Simulation summary

When Fe0.5Ni0.5 (alloy, Fm-3m) is measured, the ordered moment is 2.6 μB (for Fe, neutron diffraction and magnetometry). When NiFe intermetallic (space group Pmm2) is calculated with PBEsol, the DOS within ~0.2 eV of E_F is 0.867 states/eV per atom, the spin polarization ratio near the Fermi energy is -54.57 % and the maximum local spin moment is 2.610 μB.
We ran PBE on Sn3Ge5 (tin germanide) (space group Pm) (+0.5% (001) biaxial strain) and found that its DOS within ~0.2 eV of E_F is 0.111 states/eV per atom.